Within DFT-PBEsol, Ca2HfZrTe6 (space group P21/c) is found to have a mean distance from Hf to its 6 nearest neighbours of 2.856 Å and a mean distance from Zr to its 6 nearest neighbours of 2.870 Å.
Within DFT (LDA), ordered PbHf0.5Zr0.5S3 (space group No. 26) is found to have a mean distance from Hf to its 6 nearest neighbours of 2.517 Å.
HfSnSi2O8 (space group No. 2) was studied in DFT-PBE, where its mean distance from Hf to its 6 nearest neighbours equals 2.073 Å.
Within DFT (r2SCAN), Hf3SiO8 (space group No. 71) is found to have a mean distance from Hf to its 6 nearest neighbours of 2.070 Å.
ordered Hf0.5Ti0.5Nb2MnP2 (space group No. 6) was studied in DFT-PBEsol, where its mean distance from Hf to its 6 nearest neighbours equals 2.566 Å and its mean distance from Ti to its 6 nearest neighbours equals 2.472 Å.
Ca4HfSn3O12 (space group No. 2) was studied in DFT (LDA), where its mean distance from Hf to its 6 nearest neighbours equals 2.051 Å.
HfSnSiGeO8 (space group No. 35) was studied in DFT-PBEsol, where its mean distance from Hf to its 6 nearest neighbours equals 2.047 Å.
Within DFT-PBEsol, Hf3ZrNb2C3N3 (space group No. 6) is found to have a mean distance from Hf to its 6 nearest neighbours of 2.253 Å and a mean distance from Zr to its 6 nearest neighbours of 2.287 Å.
Within PBE+D3(BJ), ordered Hf0.5Zr0.5Cl4 (space group No. 3) is found to have a mean distance from Hf to its 6 nearest neighbours of 2.483 Å and a mean distance from Zr to its 6 nearest neighbours of 2.499 Å.
Within PBE+D3(BJ), HfZr2S4Se2 (space group No. 8) is found to have a mean distance from Hf to its 6 nearest neighbours of 2.565 Å and a mean distance from Zr to its 6 nearest neighbours of 2.609 Å.
HfTiO4 (space group P2/c) was studied in DFT-PBEsol, where its mean distance from Hf to its 6 nearest neighbours equals 2.057 Å.
Within DFT-PBE, Hf3TiO8 (space group Immm) is found to have a mean distance from Hf to its 6 nearest neighbours of 2.089 Å.
ordered Zr0.25Hf0.25Ti0.5O2 (space group No. 21) was studied in DFT-PBE, where its mean distance from Hf to its 6 nearest neighbours equals 2.073 Å.
Within PBE+D3(BJ), HfZr2SSe5 (space group No. 8) is found to have a mean distance from Hf to its 6 nearest neighbours of 2.630 Å and a mean distance from Zr to its 6 nearest neighbours of 2.673 Å.